Formula; Symmetry; Case; Theory; Remark; Result
β-Ga2O3; C2/m; vacancy of O, charge +2, on the Ga site with 4 O at 1.84 to 1.87 Å and the O site with 4 Ga at 1.87 to 2.08 Å, atom: Ga with 5 O at 1.85 to 2.04 Å, 2.2 Å from the defect; r²SCAN ΔSCF; such values missed their lab check, which had only other elements; "core-level Ga 2p binding-energy shift (relative to the same site in the perfect crystal) 1.00 eV; core-level Ga 2p binding-energy shift (relative to the mean over Ga's sites in the perfect crystal) 0.96 eV; initial-state part of the Ga 2p shift (relative to the same site in the perfect crystal) 1.04 eV; final-state (screening) part of the Ga 2p shift (relative to the same site in the perfect crystal) -0.04 eV"
a-InGaZnO₄ at a low density of 5.24 g/cm³; -; "Ga atom (neighbours O at 1.84, 1.86 and 1.96 Å; H at 1.57 Å; nearest metal In at 2.76 Å; 1.57 Å from the defect) at interstitial H (charge -1; as H on metal; nearest metals Ga at 1.6 Å, Ga at 2.5 Å, In at 2.7 Å, Ga at 3.2 Å and Ga at 3.8 Å)"; r²SCAN ΔSCF; "not checked against measurements; a learned potential made the glass; usually not the lowest form at this charge; without the cell's charged background, about 0.2 eV higher per unit of positive charge"; core-level Ga 2p binding-energy shift (relative to its element's mean in the defect-free film) -0.13 eV
β-phase Ga₂O₃(2̄01) with an amorphous Al₂O₃ overlayer; -; "Ga atom (bonded to 4 O at 1.77 to 2.08 Å; 5.0 Å from the defect's centre; 0.1 Å into the β-Ga2O3 from the interface) at an O vacancy with added H (charge +3; 4.6 Å into the β-Ga2O3 from the interface) in a stack"; r²SCAN ΔSCF on HSE06 geometries; "atoms' shifts narrowly missed their lab check; one small model of the interface; the glass has partly ordered; includes a wider rearrangement of the stack; atoms move off their sites; the passivant doesn't stay bonded at the defect"; core-level Ga 2p binding-energy shift (relative to the mean line inside the β-Ga2O3 without the defect) 1.18 eV
amorphous In-Ga-Zn-O (In:Ga:Zn = 5:1:6); -; "Ga atom (neighbours O at 1.86, 1.86 and 1.87 Å; H at 1.59 Å; nearest metal In at 3.06 Å; 1.59 Å from the defect) at an O vacancy holding one H (charge -1; as H on metal; the missing O was bonded to 1 In, 1 Ga and 1 Zn; nearest metals Ga at 1.6 Å, In at 2.2 Å, Zn at 2.9 Å, In at 3.3 Å and In at 3.5 Å)"; LAK ΔSCF on r²SCAN geometries; "not checked against measurements; a learned potential made the glass; it may ionize in a larger cell; metals trap two of the electrons, and in HSE06 such forms are almost never as stable as charge +1; without the cell's charged background, about 0.2 eV higher per unit of positive charge"; core-level Ga 2p binding-energy shift (relative to its element's mean in the defect-free film) 0.04 eV
amorphous In-Ga-Zn-O (In:Ga:Zn = 1:4:1); -; metal atom (of those within 4 Å) whose 1s level changes most at an O vacancy (charge +2); r²SCAN ΔSCF; "not checked against measurements; a learned potential made the glass; without the cell's charged background, about 0.2 eV higher per unit of positive charge; some sites include a lasting rearrangement of the glass"; "core-level Ga 2p binding-energy shift (relative to its element's mean in the defect-free film, mean over 6 sites where that is Ga) 0.56 eV; core-level Ga 2p binding-energy shift (relative to its element's mean in the defect-free film, lowest of 6 sites where that is Ga) 0.10 eV; core-level Ga 2p binding-energy shift (relative to its element's mean in the defect-free film, highest of 6 sites where that is Ga) 0.89 eV"
zinc blende GaP; F4̄3m; point defect V_Ga, charge -3, atom: Ga with 4 P at 2.31 to 2.39 Å, 3.8 Å from the defect; r²SCAN ΔSCF; such values missed their lab check, which had only other elements; "core-level Ga 2p binding-energy shift (relative to the perfect crystal) -1.02 eV; initial-state part of the Ga 2p shift (relative to the perfect crystal) -1.01 eV; final-state (screening) part of the Ga 2p shift (relative to the perfect crystal) -0.01 eV"
amorphous gallium-zinc oxide (1:1 Ga:Zn); -; "Ga atom (neighbours O at 1.81, 1.81, 1.83 and 1.88 Å; nearest metal Zn at 2.93 Å; 2.37 Å from the defect) at interstitial H (charge +1; as a hydroxyl; nearest metals Ga at 2.4 Å, Ga at 2.5 Å, Ga at 2.5 Å, Zn at 2.6 Å and Zn at 2.7 Å)"; LAK ΔSCF on r²SCAN geometries; "not checked against measurements; a learned potential made the glass; without the cell's charged background, about 0.2 eV higher per unit of positive charge"; core-level Ga 2p binding-energy shift (relative to its element's mean in the defect-free film) 0.44 eV
non-crystalline HfO₂ layer over a non-crystalline InGaZn₄O₇ underlayer; -; "Ga atom (bonded to 3 O at 1.80 to 1.87 Å and 1 F at 1.91 Å; bonded to the added F; 0.4 Å into the amorphous InGaZn4O7 from the interface) at an O vacancy with added F (charge +1; 0.3 Å into the amorphous InGaZn4O7 from the interface) in a stack"; r²SCAN ΔSCF on HSE06 geometries; "atoms' shifts narrowly missed their lab check; one small model of the interface"; core-level Ga 2p binding-energy shift (relative to the same atom without the defect) 0.65 eV
α-GaN; -; V_Ga–V_N pair, charge 0, atom: Ga with 4 N at 1.86 to 2.00 Å, 3.1 Å from the defect; PBEsol ΔSCF on r²SCAN geometries; such values missed their lab check, which had only other elements; core-level Ga 2p binding-energy shift (relative to the perfect crystal) -0.61 eV
coherently strained GaP on (001) silicon; -; "Ga atom (bonded to 4 P at 2.36 Å; 2.7 Å into the GaP from the interface) in a stack"; HSE06 ΔSCF; "atoms' shifts narrowly missed their lab check; one small model of the interface"; core-level Ga 2p binding-energy shift (relative to the mean line inside the GaP) -0.03 eV
amorphous In-Ga-Zn oxide (In:Ga:Zn = 1:2:1); -; "Ga atom (with a share of the trapped electrons; neighbours O at 2.02, 2.06 and 2.12 Å; nearest metal Ga at 2.85 Å; 3.99 Å from the defect) at interstitial H (charge -1; as a hydroxyl; nearest metals Zn at 2.4 Å, Ga at 2.5 Å, Zn at 2.6 Å, Ga at 2.7 Å and Zn at 2.7 Å)"; HSE06 ΔSCF on r²SCAN geometries; "not checked against measurements; a learned potential made the glass; it may ionize in a larger cell; metals trap two of the electrons, and in HSE06 such forms are almost never as stable as charge +1; without the cell's charged background, about 0.2 eV higher per unit of positive charge"; core-level Ga 2p binding-energy shift (relative to its element's mean in the defect-free film) -1.16 eV
amorphous In-Ga-Zn-O (In:Ga:Zn = 2:1:1); -; "Ga atom (neighbours O at 1.85, 1.87, 1.89 and 2.08 Å; H at 1.76 Å; nearest metal In at 3.12 Å; 1.76 Å from the defect) at interstitial H (charge -1; as H on metal; nearest metals Ga at 1.8 Å, In at 2.1 Å, Zn at 2.6 Å, Zn at 2.7 Å and In at 3.0 Å)"; HSE06 ΔSCF on r²SCAN geometries; "not checked against measurements; a learned potential made the glass; usually not the lowest form at this charge; without the cell's charged background, about 0.2 eV higher per unit of positive charge"; core-level Ga 2p binding-energy shift (relative to its element's mean in the defect-free film) -0.25 eV